| formula | space group | theory | remark | energy of formation [eV/atom] |
|---|---|---|---|---|
| Y2Pd4SnSi3 | Amm2 | DFT-PBEsol | - | -0.92 |
| InGa2Al2P5 | #8 | DFT-PBEsol | - | -0.43 |
| MgScHf | #107 | PET-MAD-S 1.6 (machine-learned potential) | - | 0.03 |
| Hf2CrIn | #123 | PET-OMat-S (machine-learned potential) | - | -0.05 |
| Rh5Au4 | #139 | DFT (LDA) | doubtful: it includes the strain energy of another functional's geometry | 0.22 |
| WPtCu | #187 | DFT-PBEsol | - | -0.08 |
| CsRb4Cl5 | Immm | DFT (LDA) | doubtful: it includes the strain energy of another functional's geometry | -2.09 |
| AuAs3O8 | #12 | SevenNet-0 (machine-learned potential) | - | -0.94 |